ordered Ba0.5Sr0.5TiSn2O6 (space group No. 107) was studied in AM05 (remark: doubtful: it includes the strain energy of another functional's geometry), where its energy of mixing from BaTiSn2O6 and SrTiSn2O6 in the P4mm structure equals 1.753 meV/atom.